the relaxation of a second structure type (r2SCAN+rVV10) run on NaCl-type AgI finished: computed density-functional electronic gap in the B3 (zinc blende) structure = 1.75 eV
r²SCAN run on spinel CdCr2O4 (space group Fd-3m) finished: magnetic polarization (J = μ_0M) from r2SCAN = 0.87 T
a photovoltaic cell's simulation (drift-diffusion, with G0W0's gap and AMSET on r2SCAN's bands) run on Zn2SnSe4 (space group No. 121), light: 520, lifetime: 1, gap: G0W0, bands: semilocal finished: monochromatic cell efficiency η at 520 nm = 60.0 %, Voc (520 nm laser) = 1.81 V, short-circuit responsivity under a 520 nm laser = 400 mA/W, fill factor (FF) under a 520 nm laser = 83 %
r2SCAN+U run on Sc2GaTiO5 (space group No. 6) finished: E_form = -3.12 eV per atom